Simulation summary

With DFT (r2SCAN), we obtain for a Be–Ge defect pair (Be_{Al}–Ge_{Al}) in w-aluminium nitride (charge 0, atom: Be with 4 N at 1.80 to 1.92 Å, part of the defect) a QTAIM atomic charge of Be in the ground state of 1.71 e.
Calculations on vacancy-mediated migration of Be in niobium subnitride (Nb₂N) (space group P3̄1m, no. 162) (substituting for Nb, as a complex with a vacant Nb site) with DFT (r2SCAN) yield a Q_Bader(Be), lowest-energy state of 1.55 e, a magnetic moment of the beryllium atom in the minimum-energy configuration of 0 Bohr magnetons, a defect-induced volume change upon relaxation, lowest-energy state of -5.7 Å^3 and a minimum Be-N distance in the ground state of 1.64 angstrom.
Calculations on a Be-on-Si substitution in nickel monosilicide (NiSi) (space group Pnma, no. 62) with DFT (r2SCAN) yield a q_Bader(Be) of 1.48 e, an atomic magnetic moment of beryllium of 0 Bohr magnetons, a defect relaxation volume of -4.4 Å^3, a shortest beryllium-nickel distance of 2.25 angstrom and a shortest beryllium-silicon distance of 2.56 angstrom.
Calculations on vacancy-mediated migration of Be in hafnium(III) nitride (HfN) (space group Fm3̄m, no. 225) (substituting for N, as a complex with a vacant N site) with DFT (r2SCAN) yield a Q_Bader(Be), lowest-energy state of -1.05 e, a magnetic moment of the beryllium atom in the minimum-energy configuration of 0 Bohr magnetons, a defect-induced volume change upon relaxation, lowest-energy state of 6.2 Å^3 and a minimum Be-Hf distance in the ground state of 2.28 angstrom.